[r2SCAN+rVV10] Ir3WO8 [Immm]: magnetization M = 0.10 μB/atom
[GGA-PBEsol] MoCd6 [Fm-3m]: magnetization M = 0.02 μB/atom